{"compound": "VMo2B4", "space_group": "#71", "method": "DFT-r2SCAN", "V 3d orbital occupancy per atom": 3.9, "band center ε_3d − E_F of occupied V states [eV]": -3.14, "Mo 4d orbital occupancy per atom": 5.2, "band center ε_4d − E_F of occupied Mo states [eV]": -3.88, "B 2p orbital occupancy per atom": 2.5, "band center ε_2p − E_F of occupied B states [eV]": -5.86}
{"compound": "LuTa6Cl18", "space_group": "#148", "method": "r2SCAN+rVV10", "Lu 5d orbital occupancy per atom": 1.7, "Lu 4f orbital occupancy per atom": 14, "occupied Lu 4f band center relative to the valence band maximum [eV]": -5.39, "Ta 5d orbital occupancy per atom": 3.5, "occupied Ta 5d band center relative to the valence band maximum [eV]": -3.44, "Cl 3p orbital occupancy per atom": 5.3}
{"compound": "La5GeBi2", "space_group": "#62", "method": "r2SCAN+rVV10", "Ge 4p orbital occupancy per atom": 2.9, "band center ε_4p − E_F of occupied Ge states [eV]": -1.79, "Bi 6s orbital occupancy per atom": 1.6, "band center ε_6s − E_F of occupied Bi states [eV]": -10.91, "Bi 6p orbital occupancy per atom": 3.6, "band center ε_6p − E_F of occupied Bi states [eV]": -2.50}
{"compound": "Sc2VInC", "space_group": "#123", "method": "DFT-r2SCAN", "In 5p orbital occupancy per atom": 2.8, "band center ε_5p − E_F of occupied In states [eV]": -2.01, "C 2p orbital occupancy per atom": 3.5, "band center ε_2p − E_F of occupied C states [eV]": -3.16}
{"compound": "Ba2Ag3Ga4Al", "space_group": "#115", "method": "DFT-r2SCAN", "Ba 5p orbital occupancy per atom": 6.0, "band center ε_5p − E_F of occupied Ba states [eV]": -13.46, "Ag 4d orbital occupancy per atom": 9.7, "band center ε_4d − E_F of occupied Ag states [eV]": -5.11, "Ga 4s orbital occupancy per atom": 1.4, "band center ε_4s − E_F of occupied Ga states [eV]": -5.98}
{"compound": "stillwellite-type barium borophosphate", "method": "DFT-r2SCAN", "O 2p orbital occupancy per atom": 5.1, "occupied O 2p band center relative to the valence band maximum [eV]": -3.08}
{"compound": "Sr3AlSi3", "space_group": "#12", "method": "DFT-r2SCAN", "Al 3p orbital occupancy per atom": 2.3, "band center ε_3p − E_F of occupied Al states [eV]": -3.83, "Si 3p orbital occupancy per atom": 3.6, "band center ε_3p − E_F of occupied Si states [eV]": -2.43}
{"compound": "Y3InN2", "space_group": "#194", "method": "DFT-r2SCAN", "N 2p orbital occupancy per atom": 4.1, "band center ε_2p − E_F of occupied N states [eV]": -3.54}
{"compound": "Ba2FeSe3", "space_group": "#62", "method": "r2SCAN+rVV10", "Ba 5p orbital occupancy per atom": 6.0, "occupied Ba 5p band center relative to the valence band maximum [eV]": -13.30, "Fe 3d orbital occupancy per atom": 6.4, "occupied Fe 3d band center relative to the valence band maximum [eV]": -3.31, "Se 4p orbital occupancy per atom": 5.3, "occupied Se 4p band center relative to the valence band maximum [eV]": -2.72}
{"compound": "C15H13F2NO4", "space_group": "#2", "method": "r2SCAN+rVV10", "C 2p orbital occupancy per atom": 2.6, "occupied C 2p band center relative to the valence band maximum [eV]": -5.00, "H 1s orbital occupancy per atom": 0.7, "occupied H 1s band center relative to the valence band maximum [eV]": -5.22, "O 2p orbital occupancy per atom": 4.4, "occupied O 2p band center relative to the valence band maximum [eV]": -4.08}
{"compound": "ErCo4B", "space_group": "#191", "method": "DFT-r2SCAN", "Er 5d orbital occupancy per atom": 2.3, "band center ε_5d − E_F of occupied Er states [eV]": -2.91, "Co 3d orbital occupancy per atom": 7.8, "band center ε_3d − E_F of occupied Co states [eV]": -2.50, "B 2p orbital occupancy per atom": 2.7, "band center ε_2p − E_F of occupied B states [eV]": -4.28}
{"compound": "RbFePaO4", "space_group": "#74", "method": "r2SCAN+U", "Rb 4p orbital occupancy per atom": 5.9, "occupied Rb 4p band center relative to the valence band maximum [eV]": -9.22, "Fe 3d orbital occupancy per atom": 6.2, "occupied Fe 3d band center relative to the valence band maximum [eV]": -3.14, "Pa 6d orbital occupancy per atom": 1.6, "occupied Pa 6d band center relative to the valence band maximum [eV]": -3.59}